DFT results

We ran PBEsol on θ-CuAl2 (101)[010] STGB containing Zn substituted for Al (boundary loaded with 1.08 solute atoms per nm²) (remark: not checked against measurements; a lower structure of the clean boundary exists) and found that its most-stable-site segregation energy, bulk CuAl2 same-site reference, negative when bound is -0.23 eV.